| Compound | Space group | Case | Method | Remark | Energy of substitution [eV] |
|---|---|---|---|---|---|
| α-GeTe | R3m | Zn substituting for Ge, 1 in 16 | AM05 | doubtful: it includes the strain energy of another functional's geometry | 0.3 |
| Pb4CdTe5 | C2/m | Sn substituting for Pb (site 2 of 2), 1 in 12 | DFT (r2SCAN) | - | 0.5 |
| trirutile Ta2NiO6 | - | Ge_{Ni} defect, 1 of 4 replaced | DFT (r2SCAN) | - | 1.5 |
| chalcopyrite GaCuSe2 | - | S_{Se} defect, 1 of 16 replaced | MACE-MPA-0 (machine-learned potential) | - | -0.1 |
| orthorhombic NiSe2 | - | Pt_{Ni} defect, 1 of 8 replaced | SevenNet-l3i5 (machine-learned potential) | - | 0.0 |
| YInSe3 | P3m1 | Sb substituting for Se (next to 1 In), 1 in 27 | HSE06+D3(BJ) | doubtful: it includes the strain energy of another functional's geometry | 3.0 |
| TaNbAsP | P1 | Ti substituting for Nb (next to 2 As and 4 P), 1 in 12 | rev-vdW-DF2 | doubtful: it includes the strain energy of another functional's geometry | -0.3 |
| PdTi3 | Pm-3n, No. 223 | Au_{Pd} defect, 1 of 8 replaced | hybrid DFT (HSE06) | - | 0.0 |
| stannite-type ZnCu2GeTe4 | - | Sn_{Cu} defect, 1 of 8 replaced | optB86b-vdW | doubtful: it includes the strain energy of another functional's geometry | 1.1 |
| Zn3Pd2 | R-3m, No. 166 | Hg_{Zn} defect (next to 6 Pd and 8 Zn), 1 of 21 replaced | AM05 | doubtful: it includes the strain energy of another functional's geometry | 0.9 |
| Al2PdLa2 | C2/m, No. 12 | Ga_{Al} defect (4-fold site), 1 of 12 replaced | MS-B86bl | doubtful: it includes the strain energy of another functional's geometry | -0.2 |
| AuPd2Pt | C2/m, No. 12 | Ag_{Au} defect, 1 of 9 replaced | hybrid DFT (HSE06) | - | -0.1 |
| β-W | - | Mg_{W} defect (12-fold site), 1 of 32 replaced | DFT (r2SCAN) | - | 1.9 |
| Ti2Ge | P4/nmm | Zr substituting for Ti (5-fold site), 1 in 16 | DFT (PBEsol) | - | -0.3 |
| Pt8Y3Ca | P3m1, No. 156 | Ir_{Pt} defect (site 2 of 4), 1 of 24 replaced | hybrid DFT (HSE06) | - | 0.8 |
| Au7In3 | P-3c1 | Pd substituting for Au (next to 7 Au and 3 In), 1 in 42 | DFT (r2SCAN) | doubtful | -0.6 |